Relaxed structures from a DFT study of interstitial F at the C core of the 90° Shockley partial in SiC (F-43m)

They can include metastable forms and reference structures, such as a clean host or a free molecule. Learned potentials proposed many of the starting structures, and made any amorphous part.

The defect in the dipole's cell (C288FSi288, net moment 1 μB), relaxed in r2SCAN:
577
Lattice="15.0888 -15.1411 0.0158 16.9147 15.1411 -0.0209 0 0 12.3218" pbc="T T T"
C 8.442 -7.872 0.011
Si 15.608 -7.254 0.006
C 15.644 -5.363 0.006
C 20.929 -5.38 0.009
Si 22.703 -4.779 0.027
Si 6.601 -4.697 0.009
Si 17.433 -4.733 0.005
C 22.756 -2.898 0.029
C 6.527 -2.802 0.004
C 12.19 -2.822 0.001
C 17.536 -2.845 0.002
Si 2.878 -2.198 0.008
Si 14.031 -2.199 0.003
C 2.629 -0.308 0.025
C 14.283 -0.314 0.005
Si 0.813 0.323 -0.001
Si 6.048 0.369 0.021
C 16.273 2.21 -0.002
C 27.269 2.157 -0.006
Si 18.079 2.842 -0.005
Si 23.519 2.789 0.041
Si 29.041 2.826 -0.009
Si 12.824 2.901 0
C 18.152 4.733 0
C 23.54 4.712 0.008
C 12.865 4.763 0.006
Si 25.348 5.338 -0.004
Si 14.631 5.377 0.003
Si 19.951 5.353 0.003
C 9.341 7.242 0
C 14.638 7.251 0.006
C 19.967 7.254 0
Si 11.105 7.856 0.022
Si 16.403 7.886 -0.001
Si 21.756 7.89 0.003
C 16.367 9.772 -0.005
C 21.732 9.794 -0.006
Si 12.835 10.343 0
Si 18.13 10.408 -0.009
C 18.037 12.298 -0.017
Si 10.921 0.504 0.125
C 11.083 9.715 0.051
Si 24.527 -2.306 0.179
C 25.083 -0.497 0.601
C 26.663 -0.556 1.234
Si 8.8 0.513 1.18
C 13.061 -12.934 1.54
Si 14.815 -12.296 1.546
C 14.742 -10.405 1.546
C 20.033 -10.366 1.531
Si 11.133 -9.799 1.549
Si 16.506 -9.77 1.546
C 11.132 -7.879 1.544
C 16.493 -7.884 1.545
C 21.777 -7.882 1.54
Si 12.931 -7.252 1.547
Si 18.262 -7.249 1.545
C 18.292 -5.369 1.545
C 7.55 -5.294 1.545
C 12.966 -5.349 1.547
Si 20.069 -4.75 1.549
Si 9.367 -4.664 1.509
Si 14.772 -4.73 1.546
C 20.148 -2.87 1.543
C 14.875 -2.837 1.548
C 9.407 -2.731 1.453
Si 26.981 -2.352 1.54
Si 11.331 -2.157 1.527
Si 16.695 -2.205 1.54
C 22.191 -0.381 1.499
C 16.928 -0.319 1.526
Si 18.759 0.309 1.499
Si 30.17 0.309 1.515
C 3.264 2.23 1.532
C 13.642 2.221 1.541
C 18.955 2.198 1.528
C 8.448 2.32 1.469
Si 26.259 2.748 1.541
Si 20.795 2.801 1.533
Si 4.981 2.909 1.515
Si 15.425 2.85 1.541
Si 10.201 2.951 1.528
C 15.495 4.735 1.542
C 20.846 4.71 1.541
C 26.246 4.686 1.53
C 10.219 4.795 1.54
Si 6.697 5.407 1.51
Si 11.991 5.383 1.546
Si 17.277 5.367 1.54
C 17.292 7.258 1.54
C 22.666 7.26 1.545
Si 13.751 7.871 1.547
Si 19.073 7.89 1.539
C 13.719 9.742 1.548
C 19.043 9.787 1.534
Si 15.465 10.395 1.535
Si 20.821 10.429 1.533
C 15.378 12.277 1.522
Si 17.112 12.93 1.521
C 16.898 14.821 1.514
Si 23.548 -7.288 1.553
Si 7.544 -7.231 1.556
C 23.543 -5.445 1.563
Si 25.291 -4.827 1.632
C 3.828 -2.813 1.553
Si 21.928 -2.261 1.56
Si 5.61 -2.15 1.566
C 5.339 -0.259 1.61
C 11.735 -0.297 1.588
Si 3.476 0.347 1.561
Si 13.494 0.334 1.557
C 24.321 2.19 1.598
Si 22.654 5.334 1.561
C 11.99 7.242 1.558
C 25.26 -2.986 1.728
Si 23.989 0.263 1.939
C 9.088 -0.276 2.911
Si 27.344 0.259 2.944
F 25.468 0.607 2.885
Si 8.595 -2.111 3.026
C 29.288 -0.34 3.013
Si 21.343 0.26 3.021
Si 7.579 2.955 3.018
C 7.581 4.803 3.045
C 15.719 -12.926 3.086
Si 17.463 -12.283 3.09
C 12.061 -10.409 3.085
C 17.397 -10.402 3.086
Si 13.837 -9.777 3.085
Si 19.149 -9.758 3.081
C 8.442 -7.878 3.093
C 13.827 -7.882 3.085
C 19.132 -7.89 3.084
Si 15.608 -7.255 3.085
Si 20.895 -7.273 3.082
Si 10.237 -7.231 3.082
C 15.645 -5.365 3.085
C 20.901 -5.421 3.088
C 10.256 -5.3 3.071
Si 22.667 -4.845 3.096
Si 12.08 -4.705 3.086
Si 17.431 -4.736 3.084
Si 6.652 -4.642 3.091
C 22.66 -3.026 3.099
C 27.857 -2.914 3.1
C 12.16 -2.804 3.095
C 17.529 -2.85 3.081
C 6.648 -2.669 3.09
Si 2.869 -2.2 3.087
Si 14.021 -2.194 3.09
Si 19.322 -2.225 3.08
C 2.632 -0.307 3.086
C 14.284 -0.309 3.108
C 19.535 -0.338 3.056
Si 0.822 0.323 3.069
Si 16.101 0.323 3.084
Si 10.864 0.355 3.097
C 11.013 2.239 3.062
C 16.28 2.21 3.078
C 21.649 2.156 3.099
C 27.284 2.192 3.05
C 5.826 2.349 3.067
Si 18.087 2.839 3.073
Si 29.043 2.828 3.055
Si 12.791 2.859 3.077
C 12.846 4.735 3.084
C 18.158 4.734 3.078
C 23.542 4.699 3.127
Si 25.352 5.33 3.082
Si 9.344 5.404 3.075
Si 14.621 5.363 3.082
Si 19.958 5.356 3.081
C 14.631 7.241 3.085
C 9.339 7.253 3.084
C 19.977 7.265 3.078
Si 11.109 7.851 3.103
Si 16.398 7.882 3.08
Si 21.771 7.905 3.083
C 11.093 9.698 3.131
C 16.363 9.768 3.076
C 21.763 9.832 3.073
Si 12.832 10.357 3.094
Si 18.125 10.406 3.072
C 18.031 12.295 3.062
Si 14.468 12.922 3.054
Si 6.003 0.505 3.199
Si 23.522 2.769 3.17
Si 24.332 -2.333 3.296
C 23.709 -0.535 3.856
Si 8.117 0.518 4.266
C 22.229 -0.532 4.447
C 13.047 -12.938 4.62
Si 14.808 -12.301 4.626
C 14.737 -10.409 4.627
C 20.032 -10.364 4.63
Si 11.151 -9.781 4.625
Si 16.502 -9.774 4.626
C 11.141 -7.87 4.621
C 16.488 -7.889 4.626
C 21.779 -7.88 4.623
Si 18.257 -7.257 4.624
Si 23.549 -7.28 4.64
Si 7.543 -7.234 4.634
Si 12.935 -7.249 4.624
C 12.97 -5.35 4.622
C 18.281 -5.382 4.626
C 23.546 -5.43 4.648
C 7.549 -5.299 4.631
Si 20.054 -4.774 4.626
Si 9.364 -4.668 4.623
Si 14.774 -4.731 4.624
C 20.113 -2.91 4.628
C 3.812 -2.829 4.621
C 14.879 -2.841 4.625
C 9.401 -2.734 4.622
Si 21.878 -2.347 4.625
Si 26.972 -2.28 4.638
Si 5.58 -2.153 4.626
Si 16.694 -2.207 4.622
C 26.773 -0.417 4.588
C 16.927 -0.321 4.621
Si 3.422 0.342 4.64
Si 13.438 0.342 4.646
Si 18.737 0.312 4.603
Si 30.149 0.306 4.562
C 3.258 2.231 4.619
C 13.632 2.221 4.621
C 18.942 2.203 4.618
C 8.438 2.322 4.554
Si 15.423 2.847 4.618
Si 20.774 2.815 4.621
Si 26.346 2.804 4.626
Si 4.979 2.914 4.621
Si 10.195 2.909 4.598
C 15.492 4.733 4.621
C 20.838 4.72 4.626
C 26.282 4.716 4.617
C 10.215 4.769 4.611
Si 22.646 5.344 4.647
Si 6.699 5.405 4.596
Si 11.985 5.374 4.627
Si 17.276 5.364 4.618
C 11.988 7.235 4.639
C 17.291 7.254 4.619
C 22.662 7.265 4.629
Si 13.75 7.867 4.627
Si 19.071 7.885 4.618
C 13.72 9.737 4.629
C 19.04 9.781 4.611
Si 15.464 10.396 4.615
Si 20.816 10.421 4.612
C 15.376 12.283 4.601
Si 17.112 12.931 4.6
C 16.898 14.824 4.583
Si 25.304 -4.823 4.686
C 25.285 -2.978 4.746
Si 11.293 -2.158 4.651
C 5.184 -0.284 4.677
C 11.571 -0.271 4.693
C 24.554 2.158 4.749
Si 24.986 0.248 4.949
C 7.826 -0.285 5.979
Si 8.322 -2.146 6.098
C 19.61 -0.342 6.112
C 29.38 -0.342 6.131
Si 21.485 0.247 6.057
Si 27.579 0.249 6.091
C 21.682 2.152 6.139
C 5.875 2.258 6.145
Si 29.044 2.825 6.15
Si 7.586 2.941 6.106
C 7.58 4.791 6.13
Si 9.345 5.392 6.15
C 18.037 12.299 6.144
Si 14.476 12.905 6.143
C 15.715 -12.926 6.168
Si 17.459 -12.282 6.171
C 12.056 -10.415 6.168
C 17.397 -10.397 6.167
Si 13.835 -9.78 6.168
Si 19.148 -9.741 6.163
C 8.442 -7.879 6.175
C 13.823 -7.883 6.166
C 19.138 -7.87 6.165
Si 15.607 -7.255 6.166
Si 20.908 -7.252 6.164
Si 10.24 -7.243 6.162
C 15.642 -5.365 6.167
C 20.928 -5.383 6.17
C 10.27 -5.327 6.151
Si 22.703 -4.784 6.187
Si 6.601 -4.698 6.17
Si 12.089 -4.718 6.162
Si 17.429 -4.736 6.166
C 22.753 -2.905 6.19
C 27.855 -2.93 6.175
C 6.527 -2.803 6.165
C 12.189 -2.823 6.163
C 17.528 -2.848 6.165
Si 2.878 -2.198 6.169
Si 14.03 -2.2 6.165
Si 19.327 -2.225 6.158
C 2.629 -0.308 6.187
C 14.283 -0.315 6.166
Si 0.814 0.323 6.159
Si 16.089 0.322 6.154
Si 6.048 0.369 6.181
C 16.272 2.209 6.159
C 27.274 2.153 6.163
C 11.065 2.344 6.154
Si 18.078 2.841 6.156
Si 23.544 2.757 6.221
Si 12.824 2.9 6.161
C 18.152 4.732 6.161
C 23.544 4.689 6.187
C 12.865 4.763 6.167
Si 25.35 5.328 6.159
Si 14.631 5.377 6.163
Si 19.951 5.353 6.163
C 9.341 7.241 6.16
C 14.638 7.252 6.167
C 19.967 7.254 6.161
Si 11.106 7.854 6.182
Si 16.402 7.887 6.159
Si 21.755 7.888 6.165
C 11.085 9.712 6.211
C 16.367 9.773 6.156
C 21.732 9.793 6.155
Si 12.833 10.351 6.17
Si 18.129 10.408 6.152
Si 24.527 -2.313 6.332
Si 10.921 0.503 6.286
C 25.067 -0.495 6.783
Si 8.8 0.512 7.34
C 26.601 -0.495 7.49
C 9.407 -2.732 7.614
C 8.448 2.32 7.63
C 13.059 -12.936 7.705
Si 14.815 -12.295 7.708
C 14.74 -10.405 7.707
C 20.033 -10.366 7.692
Si 11.13 -9.808 7.708
Si 16.505 -9.77 7.707
C 11.13 -7.886 7.706
C 16.492 -7.884 7.706
C 21.778 -7.882 7.701
Si 12.928 -7.256 7.707
Si 23.549 -7.29 7.714
Si 7.544 -7.234 7.716
Si 18.262 -7.249 7.705
C 12.964 -5.352 7.708
C 18.292 -5.37 7.706
C 23.544 -5.446 7.724
C 7.55 -5.296 7.706
Si 20.068 -4.752 7.709
Si 9.366 -4.666 7.67
Si 14.77 -4.732 7.708
C 20.147 -2.87 7.704
C 3.829 -2.812 7.714
C 14.873 -2.838 7.71
Si 21.926 -2.272 7.718
Si 26.97 -2.332 7.718
Si 11.33 -2.158 7.688
Si 16.692 -2.206 7.704
Si 5.61 -2.149 7.726
C 22.166 -0.383 7.655
C 11.735 -0.297 7.749
C 16.924 -0.32 7.691
Si 3.478 0.347 7.721
Si 13.494 0.334 7.718
Si 18.752 0.309 7.664
Si 30.183 0.311 7.67
C 3.265 2.23 7.693
C 13.641 2.22 7.702
C 18.953 2.198 7.69
Si 26.269 2.722 7.704
Si 15.424 2.85 7.701
Si 20.794 2.802 7.692
Si 4.982 2.909 7.676
Si 10.201 2.951 7.689
C 15.494 4.734 7.703
C 20.844 4.71 7.702
C 26.243 4.667 7.694
C 10.219 4.795 7.701
Si 22.653 5.33 7.724
Si 6.698 5.407 7.671
Si 11.991 5.383 7.707
Si 17.276 5.367 7.7
C 11.99 7.242 7.719
C 17.291 7.258 7.7
C 22.665 7.257 7.707
Si 13.751 7.871 7.709
Si 19.072 7.89 7.699
C 13.72 9.743 7.711
C 19.043 9.787 7.694
Si 15.466 10.393 7.697
Si 20.821 10.43 7.693
C 15.379 12.277 7.685
Si 17.114 12.929 7.683
C 16.904 14.821 7.677
Si 25.295 -4.834 7.789
C 5.34 -0.259 7.771
C 24.38 2.111 7.814
C 25.266 -2.995 7.879
Si 23.92 0.232 8.032
C 9.087 -0.276 9.072
Si 27.405 0.262 9.112
C 15.72 -12.925 9.248
C 12.052 -10.422 9.246
C 17.398 -10.4 9.247
Si 13.833 -9.783 9.246
Si 19.15 -9.757 9.242
C 13.824 -7.887 9.246
C 19.134 -7.887 9.245
Si 15.608 -7.256 9.246
Si 20.897 -7.27 9.243
Si 10.235 -7.234 9.243
C 15.645 -5.366 9.246
C 20.905 -5.415 9.249
C 10.256 -5.302 9.232
Si 12.079 -4.707 9.247
Si 17.432 -4.735 9.246
C 17.532 -2.848 9.243
Si 2.871 -2.2 9.247
Si 19.327 -2.223 9.242
Si 8.594 -2.111 9.187
C 2.636 -0.307 9.246
C 19.541 -0.335 9.22
C 29.292 -0.338 9.169
Si 0.829 0.325 9.229
Si 16.099 0.324 9.247
Si 21.342 0.268 9.185
C 11.013 2.239 9.223
C 16.278 2.21 9.239
C 27.246 2.164 9.218
C 5.827 2.349 9.228
Si 18.083 2.84 9.233
Si 29.032 2.816 9.217
Si 12.79 2.858 9.238
Si 7.58 2.955 9.179
C 12.846 4.735 9.246
C 18.156 4.735 9.238
C 7.581 4.803 9.206
Si 25.351 5.326 9.242
Si 9.344 5.404 9.237
Si 14.621 5.361 9.243
Si 19.955 5.358 9.24
C 14.632 7.239 9.245
C 9.34 7.253 9.246
C 19.976 7.266 9.238
Si 16.399 7.88 9.241
Si 21.77 7.908 9.241
C 16.365 9.767 9.236
C 21.762 9.834 9.233
Si 18.127 10.405 9.233
C 18.033 12.295 9.223
Si 14.47 12.915 9.215
Si 17.464 -12.282 9.251
C 8.441 -7.882 9.253
Si 22.673 -4.842 9.257
Si 6.652 -4.642 9.252
C 22.678 -3.018 9.255
C 27.856 -2.909 9.263
C 12.159 -2.805 9.257
C 6.648 -2.669 9.251
Si 14.021 -2.194 9.252
C 14.283 -0.309 9.271
Si 10.864 0.355 9.258
C 21.653 2.158 9.256
Si 23.533 2.758 9.342
C 23.542 4.687 9.283
Si 11.11 7.85 9.265
C 11.094 9.699 9.293
Si 12.832 10.356 9.256
Si 24.361 -2.342 9.432
Si 6.003 0.505 9.36
C 23.844 -0.509 9.895
Si 8.117 0.518 10.427
C 22.305 -0.499 10.572
C 26.741 -0.382 10.686
Si 30.163 0.308 10.726
C 8.438 2.322 10.715
C 16.903 14.823 10.74
C 13.043 -12.939 10.779
Si 14.808 -12.3 10.786
C 14.737 -10.409 10.787
C 20.033 -10.363 10.791
Si 11.148 -9.783 10.787
Si 16.503 -9.773 10.787
C 11.14 -7.871 10.782
C 16.49 -7.886 10.787
C 21.78 -7.878 10.784
Si 18.26 -7.253 10.785
Si 23.549 -7.278 10.801
Si 7.542 -7.231 10.793
Si 12.935 -7.25 10.785
C 12.97 -5.351 10.783
C 18.288 -5.375 10.786
C 23.547 -5.427 10.809
C 7.549 -5.298 10.791
Si 20.063 -4.764 10.787
Si 25.304 -4.82 10.849
Si 9.364 -4.667 10.784
Si 14.775 -4.731 10.785
C 20.136 -2.892 10.785
C 3.813 -2.828 10.782
C 14.881 -2.841 10.786
C 9.401 -2.733 10.783
Si 21.911 -2.325 10.779
Si 26.965 -2.274 10.792
Si 5.581 -2.152 10.787
Si 11.293 -2.158 10.812
Si 16.697 -2.205 10.784
C 5.185 -0.283 10.838
C 16.93 -0.319 10.783
Si 3.424 0.342 10.801
Si 13.437 0.342 10.808
Si 18.742 0.315 10.767
C 3.26 2.231 10.78
C 13.632 2.221 10.782
C 18.939 2.205 10.776
Si 15.423 2.847 10.779
Si 20.768 2.819 10.778
Si 26.336 2.805 10.792
Si 4.98 2.914 10.782
Si 10.195 2.909 10.76
C 15.492 4.732 10.782
C 20.836 4.723 10.783
C 26.279 4.715 10.777
C 10.216 4.769 10.772
Si 6.7 5.406 10.757
Si 11.985 5.374 10.788
Si 17.276 5.364 10.78
Si 22.643 5.353 10.799
C 11.988 7.235 10.801
C 17.291 7.254 10.78
C 22.661 7.27 10.783
Si 13.752 7.863 10.786
Si 19.071 7.885 10.779
C 13.724 9.73 10.784
C 19.04 9.781 10.773
Si 15.466 10.393 10.774
Si 20.816 10.421 10.772
C 15.379 12.282 10.759
Si 17.115 12.93 10.76
C 25.281 -2.972 10.906
C 11.57 -0.271 10.854
C 24.551 2.151 10.893
Si 24.993 0.26 11.122
C 7.826 -0.285 12.14
Si 21.528 0.261 12.225
Si 27.586 0.254 12.212
C 15.715 -12.926 12.327
Si 17.459 -12.281 12.331
C 12.056 -10.413 12.329
C 17.398 -10.396 12.328
Si 13.836 -9.779 12.33
Si 19.148 -9.739 12.324
C 13.824 -7.882 12.327
C 19.139 -7.869 12.325
Si 10.241 -7.24 12.323
Si 20.908 -7.25 12.325
C 10.271 -5.324 12.311
Si 12.09 -4.716 12.323
C 27.861 -2.944 12.317
Si 19.339 -2.219 12.318
Si 8.322 -2.145 12.26
C 19.631 -0.337 12.267
C 29.382 -0.343 12.276
Si 16.09 0.323 12.315
C 21.674 2.164 12.29
C 5.875 2.258 12.306
C 11.065 2.344 12.316
Si 7.586 2.941 12.267
C 7.58 4.792 12.291
Si 9.345 5.392 12.311
Si 14.476 12.902 12.3
